Pb2SnNb3O9 (space group P-3m1), +1.6% biaxial strain in the (0001) plane; PBEsol; average volume per atom 13.2 Å³/atom
monoclinic WCu2S2Se2 (space group P2, #3), uniaxial [010] strain of +1.5%; B3LYP; calculated lowest direct bandgap 2.711 eV